Computed values

LaRhSn3(100) (I4mm), 9.5 Å thick layer; HISS+SOC; DOS near EF (about ±0.2 eV): 0.370 states/eV per atom
LaCoPdP2, (110)-oriented film, ~8 Å thick ({100} of the parent tetragonal lattice), outermost Co replaced by Fe; DFT-r2SCAN; DOS near EF (about ±0.2 eV): 0.532 states/eV per atom; spin polarization around the Fermi energy: -21.34 %; largest single-site spin moment (m_max): 2.807 Bohr magnetons
Heusler MgNi2In(110) (Fm-3m), 6.5 Å thick layer; DFT-r2SCAN; DOS near EF (about ±0.2 eV): 0.629 states/eV per atom
CaY3, (0001)-oriented film, ~11 Å thick ({0001} of the parent hexagonal lattice), outermost Ca replaced by La; DFT-r2SCAN; DOS near EF (about ±0.2 eV): 1.706 states/eV per atom
Zr2CoGa(010) (P21/m), 7.5 Å thick layer; DFT (LDA); DOS near EF (about ±0.2 eV): 0.989 states/eV per atom
ordered Ta1.5Nb0.5CN(11-20) (P-6m2), 6.0 Å thick layer; r²SCAN+SOC; DOS near EF (about ±0.2 eV): 0.560 states/eV per atom
Pd3CuIn2(110) (P4/mmm), 6.9 Å thick layer; r²SCAN+SOC (remark: doubtful); DOS near EF (about ±0.2 eV): 0.299 states/eV per atom
Sc4AgZn(110) (P4/mmm), 9.2 Å thick layer; DFT-r2SCAN; DOS near EF (about ±0.2 eV): 1.218 states/eV per atom
Nb2Mo2CN3 (P2/m); HSEsol; DOS near EF (about ±0.2 eV): 0.196 states/eV per atom
Sc5ZrIn4 (P4/mmm); DFT-HSE06; DOS near EF (about ±0.2 eV): 0.606 states/eV per atom
Zr2Ag3 (P4/nmm), (100) surface, 7.0 Å film; r²SCAN+D3(BJ)-ATM; DOS near EF (about ±0.2 eV): 0.920 states/eV per atom
Hf2ZrNi (P4/mmm); r²SCAN+rVV10; DOS near EF (about ±0.2 eV): 0.846 states/eV per atom; Fermi-surface average of vF: 3.179 10⁵ m/s
Ir3Pt(110) (P4/mmm), 9.6 Å thick layer; DFT-HSE06; DOS near EF (about ±0.2 eV): 0.825 states/eV per atom
Zr4AuGe(101) (P4/mcc), 6.3 Å thick layer; SCAN+rVV10; DOS near EF (about ±0.2 eV): 1.191 states/eV per atom
Ir8Pd (I4/mmm), (001) surface, 3.8 Å film; BEEF-vdW; DOS near EF (about ±0.2 eV): 1.939 states/eV per atom
NbSiSb(101) (P4/nmm), 13.3 Å thick layer; r²SCAN+SOC; DOS near EF (about ±0.2 eV): 0.538 states/eV per atom
MgYPt2 (Fm-3m), (110) surface, 4.7 Å film; r²SCAN+SOC; DOS near EF (about ±0.2 eV): 0.447 states/eV per atom
Sr2Pd2Ga, (100)-oriented film, film thickness ~10 Å, plane indexed on the ordered lattice, Ca replacing the outermost Sr atoms; DFT-PBEsol; DOS near EF (about ±0.2 eV): 0.528 states/eV per atom
TaMn4Al3 (P4/mmm); DFT-HSE06; DOS near EF (about ±0.2 eV): 0.329 states/eV per atom; spin polarization around the Fermi energy: -15.57 %; largest single-site spin moment (m_max): 3.842 Bohr magnetons
full-Heusler MgPd2Sb(110), 9.1 Å thick layer; DFT-HSE06 (remark: doubtful); DOS near EF (about ±0.2 eV): 0.256 states/eV per atom
MgScS2 (R-3m); DFT-PBEsol; DOS near EF (about ±0.2 eV): 0.416 states/eV per atom; Fermi-surface average of vF: 4.696 10⁵ m/s; arithmetic mean of the Voigt and Reuss shear moduli: 57.35 GPa; VRH Young's modulus: 142.1 GPa; elastic constant C11: 165.4 GPa; elastic constant C12: 48.71 GPa
RuIrCu, (101)-oriented film, ≈10-Å-thick layer; DFT-PBEsol; DOS near EF (about ±0.2 eV): 0.992 states/eV per atom
MnPd4 (I4/m), (110) surface, 12.9 Å film; N12 (remark: not the ground state); DOS near EF (about ±0.2 eV): 1.169 states/eV per atom; spin polarization around the Fermi energy: 13.73 %; largest single-site spin moment (m_max): 3.900 Bohr magnetons
Sc5S2(001) (C2/c), 12.4 Å thick layer; HSE12s; DOS near EF (about ±0.2 eV): 0.800 states/eV per atom
ordered Zr0.75Ti0.25N(100) (I4/mmm), 9.0 Å thick layer; DFT-PBEsol; DOS near EF (about ±0.2 eV): 0.471 states/eV per atom
ScZrBi(001) (P4/nmm), 7.9 Å thick layer; r²SCAN+SOC; DOS near EF (about ±0.2 eV): 0.754 states/eV per atom
Ir2Cu3Al3(11-20) (P3m1), 10.4 Å thick layer; DFT-r2SCAN; DOS near EF (about ±0.2 eV): 0.401 states/eV per atom
CaInN, (100)-oriented film, film thickness ~11 Å, plane indexed on the ordered lattice, Ag replacing the outermost In atoms; HISS; DOS near EF (about ±0.2 eV): 0.342 states/eV per atom
Zr6SiSb2 (P-62m); r²SCAN+SOC; DOS near EF (about ±0.2 eV): 0.379 states/eV per atom
RuNiCu2(11-20) (R3m), 7.7 Å thick layer; HSE03 (remark: doubtful: the cells may be in different spin or electronic states, so their differences needn't come from the stated change); DOS near EF (about ±0.2 eV): 0.598 states/eV per atom
CoPdAs6(110) (C2/m), 8.9 Å thick layer; DFT-PBEsol; DOS near EF (about ±0.2 eV): 0.343 states/eV per atom
Y2Fe3Si(10-10) (P63/mmc), 13.2 Å thick layer; DFT-PBEsol; DOS near EF (about ±0.2 eV): 0.984 states/eV per atom; spin polarization around the Fermi energy: -21.82 %